At the DFT-r2SCAN level, the (321) surface of A15 Zr3Au in Pm-3n shows a surface energy of 1.91 J/m2.